First-principles data

optB86b-vdW on r2SCAN geometries predicts that Re diffusion via vacancies in ruthenium monoaluminide (#221) (starting from Re on Ru's site and a vacancy of Ru, whose lowest pair has Re moved to Al's site) (remark: not checked against measurements; the host rearranges differently round the pair and the lone vacancy) has an impurity–vacancy binding energy (positive if attractive) of 0.07 eV.
r2SCAN gives Hf diffusion via vacancies in dinickel silicide (#62) (on Ni's site, paired with a vacancy of Ni, axes b < a < c) (remark: not checked against measurements) an impurity–vacancy binding energy (positive if attractive) of 0.44 eV.
RPBE on r2SCAN geometries gives Ti diffusion via vacancies in AlTa2C (#194) (starting from Ti on Al's site and a vacancy of Al, whose lowest pair has Ti moved to Ta's site) (remark: not checked against measurements; the host rearranges differently round the pair and the lone vacancy) an impurity–vacancy binding energy (positive if attractive) of 0.14 eV.
RPBE on r2SCAN geometries predicts that Li migration by the vacancy mechanism in MoC (P-6m2) (on Mo's site, paired with a vacancy of Mo) (remark: not checked against measurements) has an impurity–vacancy binding energy (positive if attractive) of 0.48 eV.
optB86b-vdW on r2SCAN geometries gives Bi migration by the vacancy mechanism in Pd2Si (P-62m) (on Pd's site, paired with a vacancy of Pd) (remark: not checked against measurements; the host rearranges differently round the pair and the lone vacancy) an impurity–vacancy binding energy (positive if attractive) of 0.51 eV.
optB86b-vdW on r2SCAN geometries predicts that Ga diffusion via vacancies in columbium carbide (#225) (on Nb's site, paired with a vacancy of Nb) (remark: not checked against measurements) has an impurity–vacancy binding energy (positive if attractive) of -0.01 eV.
optB86b-vdW on r2SCAN geometries gives Zn diffusion via vacancies in tungsten monocarbide (#187) (on C's site, paired with a vacancy of C) (remark: not checked against measurements) an impurity–vacancy binding energy (positive if attractive) of 0.45 eV.
optB86b-vdW on r2SCAN geometries predicts that Y diffusion via vacancies in platinum dialuminide (#225) (on Al's site, paired with a vacancy of Al) (remark: not checked against measurements; may not be converged with the cell's size) has an impurity–vacancy binding energy (positive if attractive) of 0.65 eV.
RPBE on r2SCAN geometries gives Na diffusion via vacancies in molybdenum hemicarbide (#60) (on Mo's site, paired with a vacancy of Mo, axes a < c < b) (remark: not checked against measurements) an impurity–vacancy binding energy (positive if attractive) of 0.80 eV.
optB86b-vdW on r2SCAN geometries predicts that K diffusion via vacancies in ruthenium monosilicide (#221) (on Si's site, paired with a vacancy of Si) (remark: not checked against measurements; may not be converged with the cell's size) has an impurity–vacancy binding energy (positive if attractive) of -0.35 eV.
PBEsol on r2SCAN geometries predicts that Os migration by the vacancy mechanism in RhSi (Pnma) (on Rh's site, paired with a vacancy of Rh, axes b < a < c) (remark: not checked against measurements) has an impurity–vacancy binding energy (positive if attractive) of 0.16 eV.
r2SCAN predicts that Cu diffusion via vacancies in Al3Ni2 (#164) (on Ni's site, paired with a vacancy of Ni) (remark: not checked against measurements) has an impurity–vacancy binding energy (positive if attractive) of 0.05 eV.
optB86b-vdW on r2SCAN geometries gives Na diffusion via vacancies in AlOs (#221) (on Os's site, paired with a vacancy of Os) (remark: not checked against measurements) an impurity–vacancy binding energy (positive if attractive) of 0.37 eV.
r2SCAN predicts that Si diffusion via vacancies in AlIr (#221) (on Al's site, paired with a vacancy of Al) (remark: not checked against measurements; the ideal crystal is unstable in this method) has an impurity–vacancy binding energy (positive if attractive) of 0.38 eV.
optB86b-vdW on r2SCAN geometries predicts that In diffusion via vacancies in titanium(III) nitride (#225) (on N's site, paired with a vacancy of N) (remark: not checked against measurements) has an impurity–vacancy binding energy (positive if attractive) of 0.17 eV.
optB86b-vdW on r2SCAN geometries gives Ag migration by the vacancy mechanism in ZrC (Fm-3m) (on Zr's site, paired with a vacancy of Zr) (remark: not checked against measurements; a lower resting form isn't counted) an impurity–vacancy binding energy (positive if attractive) of 3.11 eV.
optB86b-vdW on r2SCAN geometries gives Cr diffusion via vacancies in Al3Ru2 (#139) (on Al's site, paired with a vacancy of Al) (remark: not checked against measurements) an impurity–vacancy binding energy (positive if attractive) of 0.27 eV.
optB86b-vdW on r2SCAN geometries predicts that V migration by the vacancy mechanism in NbSi2 (P6222) (on Nb's site, paired with a vacancy of Nb) (remark: not checked against measurements) has an impurity–vacancy binding energy (positive if attractive) of 0.09 eV.
PBEsol on r2SCAN geometries predicts that W diffusion via vacancies in molybdenum monophosphide (#187) (on Mo's site, paired with a vacancy of Mo) (remark: not checked against measurements; a structure wasn't relaxed in its final electronic state) has an impurity–vacancy binding energy (positive if attractive) of 0.11 eV.
optB86b-vdW on r2SCAN geometries predicts that Cd diffusion via vacancies in nickel monoaluminide (#221) (on Al's site, paired with a vacancy of Al) (remark: not checked against measurements; in the lowest pair an atom of Ni has filled the Al vacancy and left its own site empty) has an impurity–vacancy binding energy (positive if attractive) of 0.26 eV.
r2SCAN gives Zr diffusion via vacancies in niobium(III) nitride (#187) (on Nb's site, paired with a vacancy of Nb) (remark: not checked against measurements) an impurity–vacancy binding energy (positive if attractive) of 0.42 eV.